First-principles data

1. Sr5Cd [P4/mmm]: DFT (LDA) volume 40 A^3/atom
2. monoclinic rubidium nickel selenide (RbNiSe2) [C2/c, #15]: PBEsol+DMFT calculated energy gap 0.0 eV
3. hexagonal niobium iron arsenide (NbFeAs) [P-62m, #189]: PET-OMat-S (machine-learned potential) (remark: not the ground state) heat of formation -0.4 eV/atom
4. ZrIrNiSn [R3m], +1.2% uniaxial strain along [11-20]: DFT-PBEsol (remark: doubtful: the cells may differ in a second way, such as a distortion that only some of them made, so their differences needn't come from the stated change) shortest Zr nearest-neighbour distance 2.737 Å